First-principles data

r²SCAN+rVV10 gives the reaction [O]* + Mo(CO)6 → [O]Mo(CO)5* + CO at a full inhibitor layer of butanoic acid (bound by nPrCOOH → C4H7O* + O* + ½ H2; 3.9 per nm²) on clean (110) facet of Mo (1.54 nm² surface unit cell) (remark: not checked against measurements; the separated products may be too high) a net reaction energy with reactants and products at infinite separation of 0.71 eV.
RPBE//rev-vdW-DF2 predicts that CHC(CH)N* dissociation to CHCCH* + N* over Si-precovered, Si-terminated CoSi₂(111) (16.1 adatoms/nm²) (1.12 nm² surface supercell) (remark: not checked against measurements; the surface itself rearranges; the products may have a lower form, or attract) has an energy change of the surface reaction, each species adsorbed on its own of -0.26 eV.
optB88-vdW//rev-vdW-DF2 predicts that the dissociation of adsorbed SiH₃SiH into adsorbed SiH₃ and SiH on the Si-terminated (112) surface of tetragonal WSi₂ (remark: not checked against measurements) has an energy change of the surface reaction, each species adsorbed on its own of -0.30 eV.
rev-vdW-DF2 predicts that the reaction CH₃CHC(O)CHCCHC* + O* → CH₂CHC(O)CHCCHC* + OH* on the Ru(0001) surface (remark: not checked against measurements) has an energy change of the surface reaction, each species adsorbed on its own of 0.21 eV.
r²SCAN+rVV10//rev-vdW-DF2 gives the surface reaction SiOC(CF₃)(CHC(CF₃)(O))(ads) → hfac(ads) + Si(ads) on Rh(111) (hfac: hexafluoroacetylacetonate) (remark: not checked against measurements; the slab's lower magnetic state isn't used) an energy change of the surface reaction, each species adsorbed on its own of 0.30 eV.
rev-vdW-DF2 gives the dissociation of adsorbed CH₃N(C)CH₂ into adsorbed CH₃N(C)CH and H on Co(0001) (remark: not checked against measurements) an energy change of the surface reaction, each species adsorbed on its own of -0.02 eV.
optB88-vdW//rev-vdW-DF2 gives the reaction cyclo[CH(SiH)CHCHCHCH]* → (Cp)* + SiH* on Si-terminated C49-TiSi2(021) (axes a < c < b) (remark: not checked against measurements) an energy change of the surface reaction, each species adsorbed on its own of 0.05 eV.
optB88-vdW//rev-vdW-DF2 predicts that *CH₃CHCH → *CH₃CCH + *H on the Hf/N-terminated HfN(100) facet (remark: not checked against measurements; the program warned about an electronic state) has an energy change of the surface reaction, each species adsorbed on its own of 0.24 eV.